Calculated properties

At the SevenNet-0 (machine-learned potential) level, MgTe [Fm-3m] shows a ΔE relative to the ZB phase of 76.39 meV per atom.